Calculated properties

nine-layer rhombohedral barium ruthenate, Se_O center (site 1 of 2), 1 in every 18 substituted by r²SCAN+D3(BJ)-ATM => average DOS within approximately ±0.4 eV of the Fermi level 0.580 states/eV per atom
zirconium nickel sulfide Zr4NiS8 [C2/m, No. 12] by BLYP => average DOS within approximately ±0.4 eV of the Fermi level 0.359 states/eV per atom
Y-Bi compound Y4Bi3 [I-43d, No. 220], Sb_Bi center, 1 in every 12 substituted by DFT (PBEsol) => average DOS within approximately ±0.4 eV of the Fermi level 0.921 states/eV per atom
Mo-Pt compound MoPt2 [Cmcm, No. 63], Pb_Mo center, 1 in every 12 substituted by DFT (LDA) => average DOS within approximately ±0.4 eV of the Fermi level 0.624 states/eV per atom
Sr-Pt-Ga compound SrPtGa3 [C2/c, No. 15] by DFT (PBEsol) => average DOS within approximately ±0.4 eV of the Fermi level 0.342 states/eV per atom
Mn3Al10 [P63/mmc], As substituting for Al (12-fold site), 1 in 20 by DFT (r2SCAN) => average DOS within approximately ±0.4 eV of the Fermi level 0.382 states/eV per atom, spin polarization near the Fermi level -15.20 %, total spin magnetic moment of the cell 11.02 Bohr magnetons, max. atomic spin moment m_s 2.098 Bohr magnetons
Mg-Y-Sc-Al compound MgYScAl [F-43m, No. 216] by DFT (PBEsol) => average DOS within approximately ±0.4 eV of the Fermi level 0.657 states/eV per atom
Y3Sc3RhPbSi [P-6] by optPBE-vdW (remark: doubtful: the average over energy may be far from the value at the Fermi level itself, and can even change the other way) => average DOS within approximately ±0.4 eV of the Fermi level 1.149 states/eV per atom